Calculated properties

Formula & Case & Method & Remark & Infrared intensity per cell for polarization perpendicular to the surface [km/mol] \\
\hline
a-SiO2 surface at a coverage of 4.1 OH/nm² & band of the O-H stretch of hydrogen-bonded OH bonded to Si (the higher in wavenumber of 2 such; one mode per cell) at the reacting site before the step O-H* + SiH3(NiPr2) → O-SiH3* + HNiPr2, 1.5 nm² per periodic cell & DFT (PBEsol) & not checked against measurements; one small patch, and a learned potential made the glass & 1.6 \\
H-terminated Si(100)-(2×1) (one H per dimer atom) & band of the Si-H stretch of SiH bonded to three Si (3 modes per cell) at the reacting site after the step Si-H* + SiCl4 → Si-SiCl3* + HCl, 1.2 nm² per periodic cell & DFT (PBEsol) & not checked against measurements; the product may have lower forms & 19 \\